formula	space group	method	result
SrIn₃Sn	No. 63	r²SCAN	ħω_p 4.95 eV; RMS Fermi velocity 9.72 ×10⁵ m/s; interconnect figure of merit ρλ 21.3 ×10⁻¹⁶ Ω m²; lowest free-carrier plasma energy 2.41 eV; plasma frequency along the direction where it is highest 5.93 eV; resistivity scaling figure of merit ρλ for the best axis 16.1 ×10⁻¹⁶ Ω m²
SrCaAgTe3	Cmcm	r²SCAN+rVV10	interband ε2 at 0.5 eV 17; interband ε2 at 0.75 eV 12; interband ε2 at 1 eV 9.8; interband ε2 at 1.25 eV 7.3; interband ε2 at 1.5 eV 2.8; interband ε2 at 2 eV 0.69